{"formula": "intermetallic CoPt2NiAl4", "sg": "Amm2", "case": "+4.5% biaxial strain in the (001) plane, other dimensions held", "xc": "BLYP", "theoretical energy gap [eV]": 0.00}
{"formula": "Al4TeSeS2", "sg": "P3m1", "xc": "optB86b-vdW", "theoretical energy gap [eV]": 0.51}